DFT results

At the r2SCAN+rVV10 level, a-Hf0.89Y0.11O1.945 (remark: a learned potential made the glass; this method failed its lab check; its conductivities tend to be low) shows a Allen-Feldman thermal conductivity (100 K) of 0.426 W/(m K), a Allen-Feldman thermal conductivity (150 K) of 0.592 W/(m K), a Allen-Feldman thermal conductivity (200 K) of 0.718 W/(m K), a Allen-Feldman thermal conductivity (250 K) of 0.809 W/(m K), a Allen-Feldman thermal conductivity (400 K) of 0.956 W/(m K) and a Allen-Feldman thermal conductivity (500 K) of 1.00 W/(m K). According to r2SCAN+rVV10, a-Si–B–C–N (18 at.% Si, 49 at.% B, 6 at.% C and 27 at.% N, 2.467 g/cm3) (remark: a learned potential made the glass; this method failed its lab check; its conductivities tend to be low) has a Allen-Feldman thermal conductivity (600 K) of 1.51 W/(m K). At the r2SCAN+rVV10 level, a-Sn0.1Sb0.14Te0.76 (remark: a learned potential made the glass; this method failed its lab check; its conductivities tend to be low) shows a Allen-Feldman thermal conductivity (100 K) of 0.149 W/(m K), a Allen-Feldman thermal conductivity (150 K) of 0.155 W/(m K), a Allen-Feldman thermal conductivity (200 K) of 0.157 W/(m K), a Allen-Feldman thermal conductivity (250 K) of 0.158 W/(m K), a Allen-Feldman thermal conductivity (400 K) of 0.159 W/(m K) and a Allen-Feldman thermal conductivity (500 K) of 0.159 W/(m K). According to r2SCAN+rVV10, a-Ge0.34Sb0.34Te0.32 (remark: a learned potential made the glass; this method failed its lab check; its conductivities tend to be low) has a Allen-Feldman thermal conductivity (100 K) of 0.151 W/(m K), a Allen-Feldman thermal conductivity (150 K) of 0.157 W/(m K), a Allen-Feldman thermal conductivity (200 K) of 0.160 W/(m K), a Allen-Feldman thermal conductivity (250 K) of 0.161 W/(m K), a Allen-Feldman thermal conductivity (400 K) of 0.162 W/(m K) and a Allen-Feldman thermal conductivity (500 K) of 0.163 W/(m K). According to r2SCAN+rVV10, a-Al0.72Ta0.28O1.78 (remark: a learned potential made the glass; this method failed its lab check; its conductivities tend to be low) has a Allen-Feldman thermal conductivity (100 K) of 0.396 W/(m K), a Allen-Feldman thermal conductivity (150 K) of 0.591 W/(m K), a Allen-Feldman thermal conductivity (200 K) of 0.739 W/(m K), a Allen-Feldman thermal conductivity (250 K) of 0.848 W/(m K), a Allen-Feldman thermal conductivity (400 K) of 1.04 W/(m K) and a Allen-Feldman thermal conductivity (500 K) of 1.10 W/(m K). At the r2SCAN+rVV10 level, a-Zr0.36Hf0.26Nb0.23Sr0.15O1.965 (remark: a learned potential made the glass; this method failed its lab check; its conductivities tend to be low) shows a Allen-Feldman thermal conductivity (100 K) of 0.410 W/(m K), a Allen-Feldman thermal conductivity (150 K) of 0.563 W/(m K), a Allen-Feldman thermal conductivity (200 K) of 0.674 W/(m K), a Allen-Feldman thermal conductivity (250 K) of 0.753 W/(m K), a Allen-Feldman thermal conductivity (400 K) of 0.881 W/(m K) and a Allen-Feldman thermal conductivity (500 K) of 0.920 W/(m K). According to r2SCAN+rVV10, a-Ta0.52Ti0.21Nb0.07Te0.2O2.295 (remark: a learned potential made the glass; this method failed its lab check; its conductivities tend to be low) has a Allen-Feldman thermal conductivity (100 K) of 0.356 W/(m K), a Allen-Feldman thermal conductivity (150 K) of 0.481 W/(m K), a Allen-Feldman thermal conductivity (200 K) of 0.572 W/(m K), a Allen-Feldman thermal conductivity (250 K) of 0.638 W/(m K), a Allen-Feldman thermal conductivity (400 K) of 0.750 W/(m K) and a Allen-Feldman thermal conductivity (500 K) of 0.788 W/(m K). According to r2SCAN+rVV10, a-Al2O3–P2O5 (62.5 mol% Al2O3, 37.5 mol% P2O5) (remark: a learned potential made the glass; this method failed its lab check; its conductivities tend to be low) has a Allen-Feldman thermal conductivity (600 K) of 1.11 W/(m K). At the r2SCAN+rVV10 level, a-Ga0.13Te0.32Se0.55 (remark: a learned potential made the glass; this method failed its lab check; its conductivities tend to be low) shows a Allen-Feldman thermal conductivity (600 K) of 0.138 W/(m K). At the r2SCAN+rVV10 level, a-HfScOxNy (Hf:Sc = 65:35, O:N = 50:50) (remark: a learned potential made the glass; this method failed its lab check; its conductivities tend to be low) shows a Allen-Feldman thermal conductivity (100 K) of 0.396 W/(m K), a Allen-Feldman thermal conductivity (150 K) of 0.549 W/(m K), a Allen-Feldman thermal conductivity (200 K) of 0.666 W/(m K), a Allen-Feldman thermal conductivity (250 K) of 0.752 W/(m K), a Allen-Feldman thermal conductivity (400 K) of 0.890 W/(m K) and a Allen-Feldman thermal conductivity (500 K) of 0.933 W/(m K). According to r2SCAN+rVV10, a-Ta0.43Zr0.38Ti0.19O2.215 (remark: a learned potential made the glass; this method failed its lab check; its conductivities tend to be low) has a Allen-Feldman thermal conductivity (600 K) of 1.03 W/(m K). According to r2SCAN+rVV10, a-P0.08Se0.92 (remark: a learned potential made the glass; this method failed its lab check; its conductivities tend to be low) has a Allen-Feldman thermal conductivity (600 K) of 0.133 W/(m K). According to r2SCAN+rVV10, a-Ge0.39Sb0.12Se0.27S0.22 (remark: a learned potential made the glass; this method failed its lab check; its conductivities tend to be low) has a Allen-Feldman thermal conductivity (600 K) of 0.198 W/(m K). At the r2SCAN+rVV10 level, amorphous Si60B26Al14 oxide (remark: a learned potential made the glass; this method failed its lab check; its conductivities tend to be low) shows a Allen-Feldman thermal conductivity (100 K) of 0.397 W/(m K), a Allen-Feldman thermal conductivity (150 K) of 0.549 W/(m K), a Allen-Feldman thermal conductivity (200 K) of 0.658 W/(m K), a Allen-Feldman thermal conductivity (250 K) of 0.737 W/(m K), a Allen-Feldman thermal conductivity (400 K) of 0.882 W/(m K) and a Allen-Feldman thermal conductivity (500 K) of 0.936 W/(m K). According to r2SCAN+rVV10, a-HfSiAlOxNy (Hf:Si:Al = 40:34:26, O:N = 50:50) (remark: a learned potential made the glass; this method failed its lab check; its conductivities tend to be low) has a Allen-Feldman thermal conductivity (600 K) of 0.953 W/(m K). At the r2SCAN+rVV10 level, a-Ge0.4As0.26Se0.34 (remark: a learned potential made the glass; this method failed its lab check; its conductivities tend to be low) shows a Allen-Feldman thermal conductivity (600 K) of 0.207 W/(m K). According to r2SCAN+rVV10, a-Si0.75La0.25O1.875 (remark: a learned potential made the glass; this method failed its lab check; its conductivities tend to be low) has a Allen-Feldman thermal conductivity (100 K) of 0.370 W/(m K), a Allen-Feldman thermal conductivity (150 K) of 0.493 W/(m K), a Allen-Feldman thermal conductivity (200 K) of 0.579 W/(m K), a Allen-Feldman thermal conductivity (250 K) of 0.641 W/(m K), a Allen-Feldman thermal conductivity (400 K) of 0.756 W/(m K) and a Allen-Feldman thermal conductivity (500 K) of 0.798 W/(m K). At the r2SCAN+rVV10 level, a-Ta0.52Ti0.48O2.26 (remark: a learned potential made the glass; this method failed its lab check; its conductivities tend to be low) shows a Allen-Feldman thermal conductivity (600 K) of 0.966 W/(m K). At the r2SCAN+rVV10 level, a-Nb0.66Ti0.21Ta0.13O2.395 (remark: a learned potential made the glass; this method failed its lab check; its conductivities tend to be low) shows a Allen-Feldman thermal conductivity (600 K) of 0.916 W/(m K).